compound; case; functional; remark; result
c-silicon; carbon at a substitutional site paired with platinum at a substitutional site, charge -1, spin 1/2, about Cs symmetry, nucleus: Si with 1 Pt at 2.34 Å and 3 Si at 2.36 to 2.41 Å, 2.34 Å from the atom with the most spin, mean of 2 alike; r²SCAN on HSE06 geometries; -; spin density integrated over the atom's Voronoi cell 0.046 electrons
4H-silicon carbide; oxygen substitutional on carbon paired with a silicon vacancy, 4H polytype, charge +1, spin 3/2, on the hexagonal site of C and the quasi-cubic site of Si, about Cs symmetry, nucleus: Si with 4 C at 1.83 to 1.89 Å, 1.83 Å from the atom with the most spin, mean of 2 alike; hybrid DFT (HSE06); "a state with opposed spins is lower; not HSE06's ground state"; "spin density integrated over the atom's Voronoi cell 0.010 electrons; PAW-sphere s spin population of the atom -0.004 electrons; p contribution to the site's PAW-sphere spin magnetisation -0.009 electrons; d-orbital spin population in the atom's PAW sphere 0.012 electrons"